At the DFT-PBEsol level, delafossite YCuO2 (R-3m, #166) shows a mean electronic relative permittivity of 5.062, a long-wavelength refractive index (mean over directions) of 2.250 and a birefringence (extraordinary less ordinary index) of -0.136.